Computed values

crystal	symmetry	case	theory	remark	result
Fe4NiCo3	Im-3m	uniaxially strained by -3% along [001]	MACE-MPA-0 (machine-learned potential)	-	V/N 11.6 Å³/atom
ordered Zr0.75Hf0.25O2	I-42m	-	PBE	doubtful	hole eff. mass (directional harmonic avg.) 1.520 m0